DFT results

Formula	System	Theory	Mean length of its Cl-Cu bonds to the surface (before the kick) [Å]	Bader charge on the kicked Cl atom before the kick [e]	Mean Bader charge ⟨q_Cu⟩ of its bonding partners before the recoil [e]
initially adsorbate-free Cu(100) slab with Cl added at an areal density of 1.0 nm⁻²	recoil ejection of Cl from the surface, T = 0 K, cell area A = 1.01 nm², outward recoil ⊥ surface, outermost Cl bound to 4 substrate Cu atoms	r2SCAN meta-GGA	2.46	-0.58	0.12